Relaxed structures from a DFT study of interstitial Ni in Al2O3 (R-3c)

They can include metastable forms and reference structures, such as a clean host or a free molecule. Learned potentials proposed many of the starting structures, and made any amorphous part.

A periodic cell (Al76NiO114, charge +2, net moment 2 μB), relaxed in HSE06:
191
Lattice="4.7596 10.9917 -4.3321 7.1393 -9.6178 -4.3321 -11.8989 -1.374 -4.3321" pbc="T T T"
Al 0.008 0.033 -11.097
Al 0 -2.748 -10.91
Al -2.386 1.382 -10.6
Al 2.386 1.38 -10.591
O -0.867 -4.124 -9.775
O 1.625 -2.811 -9.775
O -0.758 -1.309 -9.775
O 4.046 -1.262 -9.752
O -3.31 0.013 -9.752
O -3.106 2.859 -9.75
O -0.922 4.122 -9.752
O -3.098 -5.378 -9.747
O -3.091 -2.871 -9.742
O 1.439 -0.009 -9.742
O 6.217 0.004 -9.745
O -0.729 1.25 -9.747
O 4.027 1.256 -9.74
O 1.648 2.858 -9.749
O -3.105 5.38 -9.745
Al 0.009 -5.569 -8.914
Al -4.777 -5.505 -8.909
Al 7.133 -1.375 -8.91
Al -2.448 -1.345 -8.914
Al 2.439 -1.329 -8.914
Al -4.756 2.743 -8.91
Al 4.758 2.743 -8.9
Al 0.001 2.768 -8.909
Al -2.374 6.866 -8.909
Ni 0 -2.748 -8.665
Al -4.758 -8.239 -8.43
Al -2.439 -4.167 -8.415
Al 2.448 -4.151 -8.416
Al -4.777 0.011 -8.421
Al 4.777 0.009 -8.421
Al 9.5 0.01 -8.442
Al -0.009 0.074 -8.415
Al -2.376 4.118 -8.43
Al 2.377 4.116 -8.42
Al -4.741 8.255 -8.442
O -3.831 -9.607 -7.583
O -6.406 -8.361 -7.581
O -1.648 -8.353 -7.58
O -4.027 -6.752 -7.589
O 0.729 -6.746 -7.583
O -6.217 -5.5 -7.585
O -1.439 -5.486 -7.587
O 3.31 -5.508 -7.578
O -4.046 -4.234 -7.578
O 0.758 -4.186 -7.555
O 5.481 -4.234 -7.589
O -1.625 -2.685 -7.555
O -6.409 -2.634 -7.58
O 3.091 -2.625 -7.588
O 7.856 -2.636 -7.583
O -3.827 -1.38 -7.583
O 0.867 -1.372 -7.555
O 5.678 -1.372 -7.581
O 10.425 -1.398 -7.645
O -6.411 -0.112 -7.577
O -1.652 -0.132 -7.587
O 3.098 -0.117 -7.583
O 7.869 -0.115 -7.573
O -4.031 1.482 -7.58
O 0.736 1.499 -7.578
O 5.489 1.486 -7.577
O 10.252 1.475 -7.578
O -1.454 2.742 -7.589
O 3.303 2.746 -7.58
O 8.064 2.745 -7.583
O -6.215 2.751 -7.573
O -4.025 3.999 -7.583
O 0.726 4.012 -7.585
O 5.487 4.005 -7.585
O -6.381 5.606 -7.645
O -1.658 5.606 -7.581
O 3.099 5.602 -7.581
O -3.849 6.872 -7.578
O 0.917 6.87 -7.583
O -1.655 8.131 -7.583
O -6.424 8.158 -7.645
O -4.034 9.73 -7.573
Al 9.486 -2.757 -6.765
Al -4.735 5.472 -6.765
Al -7.135 -6.873 -6.743
Al -2.386 -6.876 -6.738
Al 2.386 -6.878 -6.73
Al 4.768 -2.751 -6.738
Al -4.77 -2.75 -6.73
Al -7.14 1.371 -6.74
Al -2.382 1.382 -6.738
Al 2.383 1.384 -6.73
Al 7.137 1.376 -6.74
Al -0.005 5.494 -6.743
Al 4.752 5.474 -6.744
Al -2.377 9.619 -6.74
Al 0 -2.748 -6.42
Al 2.375 -9.614 -6.255
Al -4.763 -5.497 -6.257
Al 4.762 -5.498 -6.257
Al -7.134 -1.372 -6.255
Al 7.131 -1.371 -6.259
Al -9.523 2.738 -6.267
Al -4.758 2.74 -6.259
Al 4.759 2.742 -6.255
Al 0.001 2.751 -6.257
Al -2.37 6.872 -6.267
Al 2.357 6.865 -6.254
Al 7.154 6.853 -6.254
Al -0.008 -5.529 -6.233
Al -2.405 -1.35 -6.233
Al 2.413 -1.364 -6.233
O 4.028 -9.725 -5.414
O 1.646 -8.127 -5.417
O 6.412 -8.127 -5.412
O -0.929 -6.88 -5.415
O 3.835 -6.867 -5.415
O -3.105 -5.608 -5.424
O 1.647 -5.597 -5.419
O 6.41 -5.608 -5.42
O -5.485 -4.009 -5.415
O -0.716 -4.036 -5.353
O 4.03 -4.007 -5.424
O -3.291 -2.75 -5.419
O -8.057 -2.748 -5.414
O 1.474 -2.724 -5.353
O 6.22 -2.75 -5.417
O -10.238 -1.48 -5.417
O -5.482 -1.485 -5.417
O -0.758 -1.484 -5.353
O 4.043 -1.486 -5.415
O -7.865 0.11 -5.413
O -3.114 0.123 -5.415
O 1.643 0.103 -5.419
O 6.418 0.112 -5.408
O -10.442 1.376 -5.418
O -5.685 1.38 -5.408
O -0.925 1.371 -5.424
O 3.835 1.367 -5.417
O -7.875 2.623 -5.42
O -3.109 2.64 -5.417
O 1.65 2.633 -5.415
O 6.407 2.635 -5.413
O -0.729 4.234 -5.42
O 4.028 4.229 -5.414
O -5.487 4.254 -5.41
O -3.312 5.502 -5.415
O 1.452 5.495 -5.412
O 6.217 5.485 -5.417
O 4.026 6.745 -5.443
O -0.73 6.756 -5.418
O 1.641 8.361 -5.417
O 6.424 8.357 -5.443
O 3.829 9.629 -5.443
Al 4.76 8.244 -4.73
Al 4.76 -8.237 -4.577
Al -2.398 -4.134 -4.555
Al 2.399 -4.132 -4.555
Al -9.517 0.006 -4.578
Al -4.763 0.004 -4.568
Al -0.001 0.022 -4.555
Al 4.765 0.001 -4.568
Al -2.363 4.111 -4.577
Al 2.374 4.119 -4.577
Al 2.379 -6.876 -4.088
Al -4.765 -2.744 -4.088
Al 4.765 -2.747 -4.088
Al -7.14 1.354 -4.089
Al -2.384 1.379 -4.088
Al 2.386 1.377 -4.088
Al -0.005 5.495 -4.098
Al 4.76 5.474 -4.11
Al 0 -2.748 -3.936
O 3.111 -5.389 -3.251
O -4.034 -1.258 -3.253
O 3.307 0.001 -3.253
O 0.731 1.267 -3.251
O -1.648 2.861 -3.253
O 3.109 2.863 -3.251
O 0.931 -4.133 -3.223
O -1.665 -2.861 -3.222
O 3.118 -2.865 -3.248
O 0.734 -1.25 -3.222
O -6.217 0 -3.245
O -1.458 0.011 -3.248
O -4.033 1.263 -3.247
O 0.925 4.128 -3.249
O 3.116 5.393 -3.246
Al -2.395 -1.357 -2.412
Al 2.402 -1.369 -2.412
Al 0 2.754 -2.411
Al 0.007 0.022 -1.922

A periodic cell (Al76NiO114, charge +1, net moment 1 μB), relaxed in HSE06:
191
Lattice="4.7596 10.9917 -4.3321 7.1393 -9.6178 -4.3321 -11.8989 -1.374 -4.3321" pbc="T T T"
Al -0.015 0.041 -11.099
Al -0.015 -2.714 -10.843
Al -2.389 1.391 -10.599
Al 2.382 1.378 -10.591
O -0.811 -1.178 -9.858
O -0.907 -4.162 -9.774
O -3.097 -2.864 -9.75
O 1.673 -2.833 -9.78
O -3.321 0.023 -9.754
O 1.444 -0.002 -9.75
O -0.731 1.296 -9.756
O -3.112 -5.385 -9.747
O 4.043 -1.262 -9.749
O 6.218 -0.002 -9.745
O 4.029 1.257 -9.745
O -3.111 2.867 -9.746
O 1.652 2.863 -9.75
O -0.924 4.134 -9.749
O -3.107 5.386 -9.743
Al 0.012 -5.555 -8.888
Al -4.774 -5.501 -8.908
Al 7.136 -1.377 -8.908
Al -2.425 -1.34 -8.93
Al 2.418 -1.342 -8.91
Al -4.76 2.748 -8.904
Al 4.761 2.739 -8.9
Al 0 2.774 -8.909
Al -2.376 6.869 -8.905
Ni 0 -2.748 -8.665
Al -4.761 -8.235 -8.43
Al -2.418 -4.154 -8.42
Al 2.425 -4.156 -8.4
Al -4.775 0.012 -8.423
Al 4.774 0.005 -8.422
Al 9.502 0.014 -8.442
Al -0.012 0.059 -8.442
Al -2.382 4.123 -8.424
Al 2.381 4.118 -8.421
Al -4.746 8.252 -8.437
O -3.836 -9.606 -7.588
O -1.652 -8.359 -7.58
O -6.411 -8.348 -7.585
O -4.029 -6.753 -7.585
O 0.731 -6.792 -7.574
O -6.218 -5.494 -7.584
O -1.444 -5.494 -7.579
O 3.321 -5.519 -7.576
O -4.043 -4.234 -7.581
O 5.487 -4.235 -7.584
O -6.41 -2.634 -7.582
O 3.097 -2.632 -7.58
O 7.861 -2.636 -7.583
O -3.838 -1.37 -7.589
O 5.681 -1.375 -7.581
O 10.425 -1.389 -7.634
O 0.907 -1.334 -7.556
O -6.414 -0.11 -7.58
O -1.652 -0.121 -7.594
O 3.112 -0.111 -7.583
O 7.868 -0.111 -7.578
O -4.033 1.488 -7.581
O 0.732 1.501 -7.585
O 5.488 1.485 -7.578
O 10.238 1.504 -7.611
O 3.302 2.746 -7.579
O -6.218 2.753 -7.573
O -1.458 2.75 -7.583
O 8.058 2.752 -7.581
O -4.032 4.009 -7.577
O 0.728 4.015 -7.585
O 5.485 4.004 -7.577
O -6.398 5.618 -7.622
O -1.655 5.608 -7.579
O 3.101 5.603 -7.578
O -3.843 6.871 -7.581
O 0.919 6.869 -7.582
O -1.653 8.129 -7.582
O -6.423 8.159 -7.639
O -4.035 9.729 -7.577
O 0.811 -4.318 -7.472
O -1.673 -2.663 -7.55
Al 9.498 -2.758 -6.752
Al -7.134 -6.866 -6.738
Al -2.382 -6.874 -6.739
Al 2.389 -6.887 -6.731
Al 4.765 -2.751 -6.738
Al -4.764 -2.745 -6.738
Al -7.14 1.373 -6.737
Al -2.381 1.378 -6.742
Al 2.38 1.38 -6.737
Al 7.136 1.38 -6.739
Al -4.748 5.487 -6.743
Al -0.004 5.494 -6.74
Al 4.754 5.479 -6.738
Al -2.38 9.614 -6.739
Al 0.015 -2.782 -6.487
Al 2.374 -9.622 -6.259
Al -4.76 -5.492 -6.259
Al 4.763 -5.502 -6.259
Al -7.135 -1.372 -6.257
Al -2.391 -1.365 -6.255
Al 7.134 -1.371 -6.26
Al -9.519 2.742 -6.261
Al -4.759 2.744 -6.255
Al 0.001 2.749 -6.261
Al 4.756 2.745 -6.254
Al -2.375 6.867 -6.26
Al 2.363 6.866 -6.255
Al 7.151 6.858 -6.252
Al 0.015 -5.537 -6.231
Al 2.401 -1.364 -6.246
O 4.027 -9.728 -5.423
O 1.652 -8.14 -5.413
O 6.413 -8.126 -5.42
O -0.924 -6.881 -5.41
O 3.841 -6.874 -5.417
O -3.105 -5.607 -5.421
O 1.66 -5.627 -5.386
O 6.411 -5.607 -5.42
O -5.487 -4.008 -5.415
O -0.716 -4.038 -5.359
O 4.031 -4.011 -5.42
O -8.058 -2.747 -5.415
O -3.297 -2.75 -5.417
O 1.474 -2.733 -5.364
O 6.218 -2.747 -5.417
O -10.241 -1.481 -5.42
O -5.484 -1.486 -5.419
O -0.741 -1.497 -5.376
O 4.038 -1.486 -5.415
O -7.867 0.106 -5.413
O -3.107 0.113 -5.42
O 1.65 0.109 -5.416
O 6.412 0.113 -5.414
O -10.441 1.376 -5.419
O -5.682 1.371 -5.415
O -0.921 1.368 -5.425
O 3.835 1.371 -5.415
O -7.871 2.621 -5.413
O -3.107 2.634 -5.417
O 1.65 2.634 -5.416
O 6.401 2.64 -5.41
O -5.488 4.243 -5.404
O -0.725 4.232 -5.418
O 4.027 4.232 -5.413
O -3.301 5.492 -5.409
O 1.454 5.495 -5.413
O 6.214 5.492 -5.411
O -0.729 6.755 -5.416
O 4.026 6.75 -5.435
O 1.643 8.359 -5.418
O 6.42 8.358 -5.436
O 3.831 9.626 -5.44
Al 4.759 8.245 -4.69
Al 4.76 -8.239 -4.581
Al -2.393 -4.13 -4.561
Al 2.397 -4.136 -4.556
Al -9.52 0.004 -4.576
Al -4.757 -0.001 -4.574
Al 0.001 0.01 -4.567
Al 4.762 0.001 -4.571
Al -2.365 4.11 -4.575
Al 2.375 4.12 -4.574
Al 2.379 -6.875 -4.085
Al -4.764 -2.747 -4.093
Al 4.763 -2.745 -4.09
Al -7.14 1.347 -4.089
Al -2.379 1.374 -4.093
Al 2.385 1.376 -4.091
Al -0.003 5.494 -4.094
Al 4.758 5.485 -4.099
Al 0 -2.75 -3.976
O -4.032 -1.264 -3.255
O -1.455 0.004 -3.254
O 3.306 0 -3.253
O -4.029 1.254 -3.251
O 0.732 1.263 -3.253
O -1.641 2.856 -3.256
O 0.925 4.125 -3.25
O 3.11 5.387 -3.25
O 3.113 -5.385 -3.243
O 0.929 -4.13 -3.225
O -1.661 -2.862 -3.229
O 3.116 -2.864 -3.248
O 0.734 -1.255 -3.231
O -6.215 -0.012 -3.249
O 3.109 2.861 -3.249
Al -2.391 -1.362 -2.413
Al 2.397 -1.37 -2.411
Al 0.003 2.75 -2.411
Al 0.006 0.017 -1.927

A periodic cell (Al76NiO114, charge +1, net moment 1 μB), relaxed in HSE06:
191
Lattice="4.7596 10.9917 -4.3321 7.1393 -9.6178 -4.3321 -11.8989 -1.374 -4.3321" pbc="T T T"
Al 0 0 -11.072
Al 0.004 -2.747 -10.593
Al -2.378 1.382 -10.592
Al 2.374 1.374 -10.592
O -3.087 -2.829 -9.781
O 4.023 -1.254 -9.751
O -3.316 0.003 -9.751
O 6.21 0.013 -9.773
O 4.026 1.268 -9.756
O -3.108 2.867 -9.75
O -3.105 5.389 -9.754
O -3.108 -5.371 -9.737
O -0.922 -4.122 -9.742
O 1.65 -2.858 -9.749
O -0.717 -1.258 -9.75
O 1.458 0.003 -9.746
O -0.731 1.261 -9.745
O 1.651 2.856 -9.746
O -0.924 4.115 -9.743
Al 7.139 -1.368 -9.023
Al -4.748 -5.55 -8.889
Al 0.015 -5.503 -8.908
Al 2.376 -1.372 -8.908
Al -2.342 -1.337 -8.911
Al 0.001 2.744 -8.901
Al -4.76 2.779 -8.91
Al 4.76 2.757 -8.914
Al -2.393 6.866 -8.893
Ni -4.76 -2.744 -8.666
Al -4.76 -8.266 -8.421
Al -2.335 -4.152 -8.401
Al 2.377 -4.119 -8.427
Al 0.014 0.009 -8.423
Al 4.742 0.018 -8.443
Al 9.532 0.013 -8.438
Al -4.772 0.063 -8.443
Al -2.379 4.122 -8.422
Al 2.379 4.121 -8.418
Al -4.764 8.249 -8.426
O -3.836 -9.626 -7.582
O -6.412 -8.354 -7.581
O -1.649 -8.359 -7.584
O -4.029 -6.788 -7.575
O 0.738 -6.757 -7.589
O -6.204 -5.49 -7.58
O -1.439 -5.515 -7.577
O 3.304 -5.488 -7.583
O 0.727 -4.231 -7.585
O 5.489 -4.226 -7.583
O -6.432 -2.659 -7.551
O -1.663 -2.627 -7.581
O 3.101 -2.632 -7.584
O 7.88 -2.621 -7.623
O 0.921 -1.371 -7.582
O 5.665 -1.384 -7.635
O 10.436 -1.368 -7.582
O -3.854 -1.33 -7.557
O -6.412 -0.116 -7.594
O -1.648 -0.107 -7.584
O 3.108 -0.106 -7.579
O 7.855 -0.08 -7.639
O -4.028 1.505 -7.585
O 0.728 1.49 -7.579
O 5.479 1.509 -7.612
O 10.244 1.489 -7.578
O -1.458 2.75 -7.58
O -6.218 2.755 -7.584
O 3.298 2.756 -7.582
O 8.063 2.764 -7.589
O -4.032 4.02 -7.586
O 0.725 4.008 -7.578
O 5.487 4.023 -7.586
O -6.415 5.612 -7.58
O -1.658 5.607 -7.579
O 3.112 5.611 -7.576
O -3.841 6.873 -7.583
O 0.929 6.866 -7.558
O -6.413 8.134 -7.583
O -1.661 8.134 -7.562
O -4.033 9.732 -7.588
O -3.948 -4.314 -7.472
Al 4.738 -2.754 -6.753
Al 7.124 1.419 -6.768
Al -7.142 -6.869 -6.739
Al -2.371 -6.883 -6.731
Al 2.383 -6.863 -6.744
Al 9.53 -2.753 -6.744
Al 0.005 -2.747 -6.739
Al -7.141 1.382 -6.743
Al -2.38 1.384 -6.738
Al 2.376 1.384 -6.74
Al -4.764 5.499 -6.741
Al -0.006 5.484 -6.739
Al 4.765 5.505 -6.739
Al -2.392 9.634 -6.746
Al -4.745 -2.778 -6.488
Al 7.124 -1.335 -6.512
Al 2.385 -9.597 -6.26
Al 0.003 -5.497 -6.26
Al 4.759 -5.497 -6.262
Al -7.151 -1.361 -6.256
Al 2.374 -1.366 -6.261
Al -9.519 2.748 -6.256
Al -0.004 2.75 -6.255
Al -4.759 2.753 -6.262
Al 4.75 2.77 -6.268
Al -2.397 6.87 -6.256
Al 2.391 6.862 -6.253
Al 7.139 6.878 -6.259
Al -4.745 -5.532 -6.231
Al -2.359 -1.359 -6.247
O 6.327 0.201 -5.527
O 4.037 -9.721 -5.421
O 1.654 -8.121 -5.421
O 6.411 -8.133 -5.414
O -0.919 -6.87 -5.418
O 3.837 -6.863 -5.42
O -3.1 -5.622 -5.387
O 1.651 -5.603 -5.42
O 6.407 -5.618 -5.414
O -5.476 -4.033 -5.36
O -0.729 -4.007 -5.421
O 4.027 -4.006 -5.416
O 6.233 -2.783 -5.443
O -8.057 -2.745 -5.417
O -3.286 -2.729 -5.365
O 1.458 -2.743 -5.418
O -10.244 -1.482 -5.42
O -5.501 -1.492 -5.377
O -0.722 -1.482 -5.416
O 4.042 -1.486 -5.419
O -7.867 0.118 -5.421
O -3.11 0.113 -5.416
O 1.652 0.118 -5.415
O -10.442 1.376 -5.416
O -5.681 1.373 -5.426
O -0.925 1.375 -5.416
O 3.818 1.402 -5.423
O -7.867 2.638 -5.418
O -3.11 2.639 -5.417
O 1.641 2.644 -5.411
O 6.408 2.674 -5.424
O -5.485 4.236 -5.419
O -0.732 4.237 -5.413
O 4.028 4.246 -5.415
O -3.306 5.5 -5.414
O 1.454 5.497 -5.412
O 6.215 5.512 -5.417
O -0.734 6.755 -5.436
O 4.032 6.764 -5.411
O 1.66 8.362 -5.437
O 6.412 8.362 -5.416
O 3.841 9.623 -5.416
Al 4.758 -8.235 -4.577
Al -2.363 -4.131 -4.557
Al 2.365 -4.122 -4.577
Al -9.517 0.003 -4.575
Al -4.758 0.015 -4.568
Al 0.002 0.006 -4.572
Al 4.714 0.038 -4.599
Al -2.385 4.124 -4.575
Al 2.379 4.126 -4.573
Al 4.763 8.247 -4.574
Al 2.378 -6.857 -4.099
Al 4.721 -2.776 -4.089
Al 0.003 -2.741 -4.091
Al -7.139 1.378 -4.094
Al -2.375 1.38 -4.092
Al 2.364 1.39 -4.091
Al -0.002 5.49 -4.1
Al 4.757 5.501 -4.093
Al -4.76 -2.745 -3.977
O 3.11 -5.374 -3.254
O 0.921 -4.116 -3.253
O 0.729 -1.255 -3.25
O -6.215 0.008 -3.255
O -1.454 0.005 -3.254
O 3.301 0.008 -3.258
O -4.028 1.268 -3.254
O -1.651 2.866 -3.25
O -1.644 -2.859 -3.248
O 3.096 -2.856 -3.25
O -4.026 -1.25 -3.231
O 0.725 1.268 -3.248
O 3.106 2.866 -3.25
O 0.921 4.132 -3.241
O 3.107 5.387 -3.246
Al -2.363 -1.366 -2.411
Al 2.375 -1.367 -2.407
Al -0.001 2.752 -2.406
Al 0.004 0.006 -1.926

A periodic cell (Al76NiO114), relaxed in HSE06:
191
Lattice="4.7596 10.9917 -4.3321 7.1393 -9.6178 -4.3321 -11.8989 -1.374 -4.3321" pbc="T T T"
Al -0.001 0.001 -11.068
Al 0.003 -2.748 -10.588
Al -2.38 1.385 -10.592
Al 2.377 1.375 -10.588
O -3.04 -2.894 -9.781
O 4.021 -1.259 -9.761
O 6.215 0.003 -9.766
O 4.027 1.262 -9.755
O -3.107 5.39 -9.751
O -3.106 -5.393 -9.743
O -0.898 -4.137 -9.75
O 1.652 -2.859 -9.748
O -0.718 -1.256 -9.747
O -3.295 0.034 -9.743
O 1.461 0.003 -9.742
O -0.724 1.268 -9.749
O -3.111 2.871 -9.743
O 1.652 2.86 -9.746
O -0.923 4.118 -9.745
Al 7.137 -1.384 -8.986
Al -4.759 -5.5 -8.904
Al 0.006 -5.5 -8.9
Al 2.383 -1.375 -8.906
Al -2.359 -1.344 -8.905
Al 0.002 2.747 -8.903
Al 4.759 2.747 -8.911
Al -4.758 2.792 -8.906
Al -2.387 6.871 -8.9
Ni -4.761 -1.96 -8.721
Al -4.763 -8.248 -8.419
Al -2.368 -4.121 -8.424
Al 2.379 -4.126 -8.423
Al 0.015 0.008 -8.42
Al 4.764 -0.003 -8.428
Al 9.525 -0.004 -8.426
Al -2.375 4.125 -8.421
Al 2.381 4.118 -8.423
Al -4.762 8.248 -8.422
Al -4.758 0.15 -8.317
O 5.668 -1.462 -7.697
O -3.838 -9.618 -7.577
O -6.416 -8.356 -7.577
O -1.652 -8.353 -7.578
O -4.031 -6.765 -7.576
O 0.729 -6.759 -7.581
O -6.215 -5.499 -7.583
O -1.454 -5.498 -7.579
O 3.301 -5.498 -7.577
O -4.018 -4.248 -7.554
O 0.732 -4.238 -7.578
O 5.487 -4.25 -7.588
O 7.891 -2.661 -7.62
O -1.643 -2.633 -7.578
O 3.098 -2.642 -7.584
O 0.928 -1.374 -7.578
O 10.452 -1.379 -7.589
O -6.444 -0.077 -7.562
O -1.617 -0.092 -7.57
O 3.119 -0.115 -7.575
O 7.869 -0.131 -7.618
O 0.739 1.492 -7.579
O 5.481 1.523 -7.632
O 10.247 1.483 -7.581
O 8.055 2.741 -7.578
O -6.209 2.757 -7.575
O -1.449 2.754 -7.575
O 3.298 2.754 -7.58
O -4.029 4.031 -7.581
O 0.73 4.01 -7.582
O 5.491 4.017 -7.573
O -6.407 5.609 -7.582
O -1.655 5.605 -7.582
O 3.113 5.604 -7.579
O -3.838 6.873 -7.581
O 0.93 6.86 -7.563
O -6.409 8.134 -7.578
O -1.653 8.13 -7.571
O -4.035 9.734 -7.582
O -6.481 -2.684 -7.51
O -3.998 1.551 -7.542
O -3.749 -1.279 -7.361
Al 4.739 -2.77 -6.752
Al -7.143 -6.866 -6.739
Al -2.377 -6.871 -6.737
Al 2.378 -6.867 -6.733
Al 0.006 -2.753 -6.741
Al 9.542 -2.759 -6.74
Al -7.155 1.397 -6.722
Al -2.344 1.382 -6.71
Al 2.384 1.377 -6.737
Al 7.124 1.353 -6.741
Al -4.76 5.505 -6.737
Al -0.002 5.487 -6.743
Al 4.762 5.497 -6.737
Al -2.388 9.624 -6.741
Al -4.76 -2.787 -6.602
Al 7.113 -1.444 -6.439
Al 2.383 -9.608 -6.255
Al -4.754 -5.515 -6.254
Al -0.001 -5.496 -6.255
Al 4.76 -5.506 -6.252
Al -7.15 -1.367 -6.255
Al 2.372 -1.377 -6.256
Al -9.527 2.745 -6.252
Al 0.01 2.752 -6.255
Al 4.761 2.753 -6.264
Al -2.386 6.868 -6.258
Al 2.387 6.858 -6.254
Al 7.139 6.878 -6.262
Al -2.345 -1.373 -6.202
Al -4.748 2.765 -6.239
O 6.134 0.057 -5.783
O 6.208 -2.783 -5.453
O 4.034 -9.732 -5.414
O 1.651 -8.124 -5.421
O 6.41 -8.134 -5.407
O -0.921 -6.87 -5.415
O 3.837 -6.873 -5.409
O -3.105 -5.615 -5.407
O 1.648 -5.61 -5.413
O 6.41 -5.615 -5.408
O -5.478 -4.032 -5.38
O -0.728 -4.011 -5.413
O 4.022 -4.024 -5.416
O -3.292 -2.76 -5.36
O 1.454 -2.754 -5.415
O -8.072 -2.743 -5.402
O -10.249 -1.483 -5.412
O -5.499 -1.496 -5.382
O -0.711 -1.485 -5.398
O 4.009 -1.511 -5.41
O -7.872 0.117 -5.403
O -3.081 0.131 -5.371
O 1.651 0.114 -5.414
O -10.444 1.372 -5.41
O -5.673 1.378 -5.411
O -0.907 1.382 -5.404
O 3.812 1.4 -5.414
O -7.868 2.636 -5.412
O -3.098 2.647 -5.4
O 1.647 2.642 -5.409
O 6.411 2.633 -5.386
O -5.483 4.237 -5.409
O -0.727 4.229 -5.414
O 4.037 4.235 -5.411
O -3.302 5.498 -5.411
O 1.464 5.484 -5.416
O 6.217 5.508 -5.416
O -0.72 6.739 -5.448
O 4.033 6.755 -5.412
O 1.659 8.35 -5.432
O 6.409 8.358 -5.414
O 3.84 9.616 -5.412
Al 4.757 -8.249 -4.568
Al -2.369 -4.135 -4.558
Al 2.372 -4.129 -4.573
Al -9.522 0.001 -4.567
Al -4.753 0.003 -4.563
Al 0.01 0.006 -4.56
Al 4.717 0.014 -4.604
Al -2.378 4.124 -4.565
Al 2.385 4.122 -4.569
Al 4.763 8.243 -4.57
Al 2.379 -6.875 -4.087
Al 4.741 -2.761 -4.093
Al 0.006 -2.748 -4.086
Al -7.139 1.371 -4.084
Al -2.376 1.377 -4.072
Al 2.37 1.388 -4.088
Al 0.001 5.476 -4.104
Al 4.76 5.499 -4.089
Al -4.752 -2.752 -4.033
O 3.29 0.01 -3.253
O 3.106 -5.386 -3.247
O 0.92 -4.124 -3.248
O -1.64 -2.864 -3.242
O 3.093 -2.868 -3.248
O -4.025 -1.258 -3.235
O 0.733 -1.261 -3.244
O -6.214 0.003 -3.248
O -1.448 0.001 -3.238
O -4.031 1.265 -3.238
O 0.729 1.265 -3.242
O -1.649 2.856 -3.237
O 3.1 2.869 -3.241
O 0.92 4.119 -3.244
O 3.114 5.379 -3.247
Al -2.368 -1.376 -2.403
Al 2.381 -1.371 -2.405
Al 0 2.747 -2.398
Al 0.002 0.001 -1.917
